When a sheet of molybdenum disulfide (2L, θ = 180°, S atop S) is calculated with WC, the electron affinity is 4.20 eV.

We ran PBE+D3(BJ) on a sheet of ScSbSeTe2 (bilayer, one layer rotated by 180°, Se directly above Sc) (remark: doubtful) and found that its electron affinity is 5.37 eV.

We ran DFT-HSE06 on a sheet of BiSbSTe2 (two monolayers in the same orientation, tellurium above tellurium) (remark: doubtful) and found that its electron affinity is 5.50 eV.

When a sheet of Bi2SeTe2 (two monolayers in the same orientation, tellurium above tellurium) is calculated with DFT (LDA) (remark: doubtful), the electron affinity is 5.19 eV.

We ran DFT (LDA) on a sheet of gallium selenide (2L, θ = 180°, Se atop Se) and found that its electron affinity is 4.04 eV.

When a sheet of molybdenum diselenide is calculated with PBE+D2, the electron affinity is 3.87 eV.

We ran HSE06+D3(BJ) on a sheet of SnS2 (two layers, parallel, S over Sn) and found that its electron affinity is 5.13 eV.

We ran rev-vdW-DF2 on a sheet of tin diselenide (two monolayers in the same orientation, selenium above selenium) and found that its electron affinity is 5.48 eV.

We ran PBE+D3 on a sheet of InTe (two layers, parallel, Te over Te) and found that its electron affinity is 3.98 eV.

We ran DFT-HSE06 on a sheet of ordered In0.5Ga0.5S (180°-twisted bilayer with S in the hollow position) (remark: doubtful) and found that its electron affinity is 4.45 eV.

When a sheet of tungsten ditelluride (bilayer, one layer rotated by 180°, Te directly above W) is calculated with rev-vdW-DF2, the electron affinity is 3.85 eV.

When a sheet of SnBiSbTe4 (bilayer, parallel stacking, Te above subsurface Te) is calculated with rev-vdW-DF2 (remark: doubtful), the electron affinity is 4.60 eV.

We ran HSE03 on a sheet of SbNbC2 (bilayer, one layer rotated by 180°, Sb directly above C) (remark: doubtful) and found that its electron affinity is 5.43 eV.

When a sheet of BiSbSeTe2 is calculated with HSE03 (remark: doubtful), the electron affinity is 4.36 eV.

We ran revTPSS on a sheet of germanium carbide (two monolayers in the same orientation, carbon above carbon) and found that its electron affinity is 3.15 eV.

We ran HSE06@PBE on a sheet of ordered InSe0.5S0.5 (remark: doubtful) and found that its electron affinity is 4.30 eV.

We ran DFT-PBE on a sheet of cadmium scandium selenide CdSc2Se4 (bilayer, one layer rotated by 180°, Se directly above Sc) (remark: doubtful) and found that its electron affinity is 4.11 eV.

We ran r2SCAN+D3(BJ) on a sheet of InGaSSe (bilayer, one layer rotated by 180°, S directly above Ga) (remark: doubtful) and found that its electron affinity is 3.88 eV.

We ran r2SCAN+rVV10 on a sheet of ZrS2 (two layers, parallel, S over Zr) and found that its electron affinity is 5.48 eV.

When a sheet of lead bromide (bilayer, parallel stacking, Br above subsurface Br) is calculated with DFT (LDA), the electron affinity is 4.68 eV.

We ran rev-vdW-DF2 on a sheet of Bi2Te3 (two layers, parallel, Te over a deeper Te) and found that its electron affinity is 4.63 eV.

We ran r2SCAN+D3(BJ)+SOC on a sheet of platinum disulfide and found that its electron affinity is 4.56 eV.

When a sheet of lead iodide (bilayer, parallel stacking, I above subsurface I) is calculated with HSE03, the electron affinity is 3.69 eV.

We ran DFT-HSE06 on a sheet of GeBiSbTe4 (bilayer, one layer rotated by 180°, Te directly above Ge) (remark: doubtful: the step to a band edge, which was taken from another method's bands, may not hold here) and found that its electron affinity is 5.32 eV.

When a sheet of tin zinc selenide SnZnSe2 is calculated with PBE+D3 (remark: doubtful), the electron affinity is 4.86 eV.

We ran r2SCAN+D3(BJ) on a sheet of cadmium chloride (2L, θ = 180°, Cl atop Cl) and found that its electron affinity is 3.84 eV.

We ran vdW-DF-C09 on a sheet of platinum dioxide (2L, θ = 180°, O aligned over a deeper O atom) (remark: doubtful) and found that its electron affinity is 5.65 eV.

When a sheet of Zn2PBr (bilayer, one layer rotated by 180°, Br directly above P) is calculated with DFT-HSE06 (remark: doubtful), the electron affinity is 3.72 eV.

When a sheet of InGaSTe is calculated with DFT-HSE06 (remark: doubtful), the electron affinity is 3.35 eV.

When a sheet of Ge2Sb2S5 (bilayer, parallel stacking, S above subsurface S) is calculated with DFT (LDA), the electron affinity is 5.17 eV.

We ran PBE+D3(BJ) on a sheet of Bi2Se3 (two layers, turned 180°, Se over Bi) and found that its electron affinity is 5.03 eV.

When a sheet of WSSe (two stacked monolayers, same orientation, sulfur over hollow sites) is calculated with r2SCAN+D3(BJ)+SOC (remark: doubtful), the electron affinity is 3.44 eV.